First-principles data

Ga4P2AsSb [Pm], neutral Sb-on-As antisite, 32-atom cell, from the pure elements / PET-OMAD-S+D3(BJ) (machine-learned potential) / ΔEf: 0.59 eV
monoclinic Zn2Pd8Pt [C2/m, no. 12], (100) surface plane, film thickness 20.1 Å / DFT-r2SCAN / E_surf: 1.85 J m⁻²
monoclinic V5S8 [C2/m, no. 12], Mo substitutional on vanadium (Mo_V) (site 2 of 3), on 1 of 10 sublattice sites / SevenNet-0 (machine-learned potential) / substitution energy E_sub: 0.38 eV
monoclinic FeNbSe2 [P21/c, no. 14], Ru substitutional on Fe (Ru_Fe), on 1 of 8 sublattice sites / HSE06+D3(BJ) / net spin magnetisation per cell: 15.03 μ_B / maximum local spin moment: 3.188 μ_B
tetragonal GaAgV [P4/nmm, no. 129], Cr substitutional on vanadium (Cr_V), on 1 of 8 sublattice sites / optPBE-vdW / DOS within ~0.4 eV of EF: 0.515 states/eV per atom
Hf5Co2Sb [Fmmm], Zr substituting for Hf (3-fold site), 1 in 20 / DFT-HSE06 / DOS within ~0.4 eV of EF: 0.675 states/eV per atom
hexagonal GaMnLa3S7 [P63, no. 173], As substitutional on S (As_S) (site 1 of 3), on 1 of 14 sublattice sites / DFT-HSE06 (remark: not the ground state; doubtful: it includes the strain energy of another functional's geometry) / substitution energy E_sub: 3.23 eV
hexagonal Zn3Cu2Ca [P6/mmm, no. 191], neutral Ca vacancy (V_Ca), 36-atom supercell / DFT-HSE06 / DOS within ~0.4 eV of EF: 0.355 states/eV per atom
orthorhombic Cr2O3 [Immm, no. 71], (010) surface plane, film thickness 5.8 Å / PBEsol+SOC (remark: not the ground state) / WF: 4.21 eV; vs experiment: Cr2O3 (R-3c): work function = 5.8 eV (catalyst support, p-type)
hexagonal ordered GaTe0.5Se0.5 [P63mc, no. 186], two-dimensional (2D) nanosheet, 1 ML / rev-vdW-DF2 (remark: doubtful) / electron affinity χ: 4.48 eV
rhombohedral In2Pd4LaMg [R-3m, no. 166], (11-20) surface plane, film thickness 4.5 Å / DFT-HSE06 / theoretical band gap: 0.00 eV
BaSnCuSe3, (001) film, about 9 Å thick (on the ordered crystal's own axes), with S for the outermost Se / DFT-r2SCAN / DOS within ~0.2 eV of EF: 0.593 states/eV per atom